DFT results

Within r2SCAN, V2Zn2BaO8 (P-3, #147) is found to have a bulk modulus B of 72 GPa.